Task: estimate the LDA result for FePt6Cu (space group P4/mmm, tetragonal).
Answer: formation enthalpy -0.1 eV per atom

Task: estimate the LDA result for Ru4Ir5 (space group I4/mmm, tetragonal) (remark: doubtful: it includes the strain energy of another functional's geometry).
Answer: formation enthalpy 0.0 eV per atom

Task: estimate the HSE06 result for PbBe2ZnSe4 (space group Pm, monoclinic) (remark: doubtful: it includes the strain energy of another functional's geometry).
Answer: formation enthalpy -0.6 eV per atom

Q: What does PBEsol give for SrTaO3 (space group I4/mcm, tetragonal)?
A: The formation enthalpy is -2.9 eV per atom.

Q: What does HSE06 give for RbLi2YCl6 (space group R-3, rhombohedral) (remark: doubtful: it includes the strain energy of another functional's geometry)?
A: The formation enthalpy is -2.2 eV per atom.

Q: What does r²SCAN+rVV10 give for PtTaSe4 (space group C2/m, monoclinic)?
A: The formation enthalpy is -0.6 eV per atom.

Q: What does PET-OMAD-S (machine-learned potential) give for Sr4Mg4Ga3Sn (space group Pm, monoclinic)?
A: The formation enthalpy is -0.4 eV per atom.

Task: estimate the PBEsol+D3(BJ) result for Mg2CdI6 (space group C2/m, monoclinic) (remark: doubtful: it includes the strain energy of another functional's geometry).
Answer: formation enthalpy -1.3 eV per atom

Task: estimate the LDA result for TaSi7C8 (space group P3m1) (remark: doubtful: it includes the strain energy of another functional's geometry).
Answer: formation enthalpy -0.2 eV per atom

Q: What does MACE-MPA-0 (machine-learned potential) give for Co3Pt4Cu (space group P4/mmm, tetragonal)?
A: The formation enthalpy is -0.1 eV per atom.

Q: What does HSE06+D3(BJ) give for C4H11NO2Te (space group Pmn21) (remark: doubtful: it includes the strain energy of another functional's geometry)?
A: The formation enthalpy is -0.2 eV per atom.

Task: estimate the PBEsol result for Fe7Al (space group Fm-3m, cubic).
Answer: formation enthalpy 0.0 eV per atom

Q: What does r²SCAN give for MgPd6Ga (space group P4/mmm)?
A: The formation enthalpy is -0.5 eV per atom.

Q: What does RPA@r²SCAN give for Mo2ZnC (space group R-3m, rhombohedral)?
A: The formation enthalpy is 0.0 eV per atom.

Q: What does PET-MAD-S 1.6 (machine-learned potential) give for Mg6STe5 (space group P3m1, trigonal)?
A: The formation enthalpy is -1.1 eV per atom.

Task: estimate the HSE06 result for HgSnBi2 (space group I-42d, tetragonal) (remark: doubtful: it includes the strain energy of another functional's geometry).
Answer: formation enthalpy 0.1 eV per atom

Task: estimate the r²SCAN result for HgCdTeSe (space group P4/mmm).
Answer: formation enthalpy -0.3 eV per atom

Task: estimate the MACE-MPA-0 (machine-learned potential) result for Nb6GaAl (space group P-6m2, hexagonal).
Answer: formation enthalpy -0.1 eV per atom

Q: What does GAM give for W3FeS4 (space group P-1) (remark: doubtful: it includes the strain energy of another functional's geometry)?
A: The formation enthalpy is 0.0 eV per atom.

Q: What does PBEsol give for SrMnInP (space group P4/nmm, tetragonal)?
A: The formation enthalpy is -0.6 eV per atom.

Task: estimate the MACE-MPA-0+D3(BJ) (machine-learned potential) result for CS2 (space group R-3c) (remark: doubtful: it relaxed to a cell whose proportions differ from the given one's by over 8%).
Answer: formation enthalpy 0.2 eV per atom

Task: estimate the PBEsol result for Cs2AuI3Br2 (space group P-1, triclinic).
Answer: formation enthalpy -1.1 eV per atom

Task: estimate the vdW-DF-cx result for In2TeSe (space group Ima2, orthorhombic) (remark: doubtful: it includes the strain energy of another functional's geometry).
Answer: formation enthalpy -0.4 eV per atom

Q: What does TM give for Ga2AsSb (space group Aem2, orthorhombic) (remark: doubtful: it includes the strain energy of another functional's geometry)?
A: The formation enthalpy is -0.2 eV per atom.